Simulation summary

## CoCu in P4/mmm, No. 123
EAM (force field) results
remark: doubtful: the cell and its end members may not have kept one structure
mixing energy relative to Co and Cu in the Fm-3m structure: 27.74 meV/atom